DFT results

compound	space group	system	method	result
RuFe2Pd	P4/mmm	-2.4% strain along the [100] axis, no transverse cell relaxation	MACE-MPA-0 (machine-learned potential)	strain energy E_s 4.760 meV per atom; longitudinal stress in uniaxial tension (+) or compression (−) -4.717 GPa
In2AlAs2Sb	P3m1	-2.4% biaxial strain in (0001), no Poisson relaxation	PBEsol	strain energy E_s 13.96 meV per atom; half-trace of the in-plane stress tensor (compression negative) -3.442 GPa
wurtz-stannite Li2CdSnS4	-	+2.4% biaxial strain parallel to (001)	PET-MAD-S 1.6 (machine-learned potential)	strain energy E_s 6.314 meV per atom; half-trace of the in-plane stress tensor (compression negative) 1.776 GPa
GeSc2Se2Te2	I-4m2	+1.6% biaxial strain parallel to (001)	LDA	strain energy E_s 6.626 meV per atom; half-trace of the in-plane stress tensor (compression negative) 2.548 GPa
Mg2CdZnSe4	Pm	+1% axial strain in the [100] direction	PBE	strain energy E_s 0.523 meV per atom; longitudinal stress in uniaxial tension (+) or compression (−) 0.633 GPa
Ta2Nb2AsP3	C2	+2% axial strain in the [100] direction	PET-OMat-S (machine-learned potential)	strain energy E_s 7.065 meV per atom; longitudinal stress in uniaxial tension (+) or compression (−) 6.720 GPa
ZrSnS4	-	2D form, in-plane ε_xx = ε_yy = -1%	PBE	strain energy E_s 2.094 meV per atom; average in-plane stress σ_2D (+ tensile, − compressive) -0.837 N/m
VSnSe3S	-	2D form, in-plane ε_xx = ε_yy = +1.6%	MACE-MPA-0 (machine-learned potential)	strain energy E_s 3.533 meV per atom; average in-plane stress σ_2D (+ tensile, − compressive) 0.848 N/m
InN	-	-1% biaxial strain parallel to (10-10)	PET-OMat-S (machine-learned potential)	strain energy E_s 2.180 meV per atom; half-trace of the in-plane stress tensor (compression negative) -2.151 GPa
Zn2Hg2S3Se	Pmm2	-0.8% axial strain in the [100] direction	SevenNet-l3i5+D3(BJ) (machine-learned potential)	strain energy E_s 0.214 meV per atom; longitudinal stress in uniaxial tension (+) or compression (−) -0.382 GPa
GeSiO4	P-421m	+2% biaxial strain in (001), no Poisson relaxation	rigid-ion Morse (force field)	strain energy E_s 12.17 meV per atom; half-trace of the in-plane stress tensor (compression negative) 10.25 GPa
brookite TiO2	Pbca	+2.4% biaxial strain in (001), no Poisson relaxation	LDA	strain energy E_s 18.11 meV per atom; half-trace of the in-plane stress tensor (compression negative) 11.12 GPa
BaSrHfTiO6	P4/nmm	-0.75% biaxial strain parallel to (001)	PBEsol	strain energy E_s 2.001 meV per atom; half-trace of the in-plane stress tensor (compression negative) -3.023 GPa
KH2PO3Te	Cm	+1.2% axial strain in the [010] direction	PBEsol	strain energy E_s 0.271 meV per atom; longitudinal stress in uniaxial tension (+) or compression (−) 0.564 GPa
beta-Ga2O3	C2/m	+3% uniaxial strain along [010]	PBEsol	strain energy E_s 7.262 meV per atom; longitudinal stress in uniaxial tension (+) or compression (−) 7.115 GPa
K2NaCl3	P-3m1	+2.4% biaxial strain parallel to (0001)	r2SCAN+D3(BJ)	strain energy E_s 2.446 meV per atom; half-trace of the in-plane stress tensor (compression negative) 0.724 GPa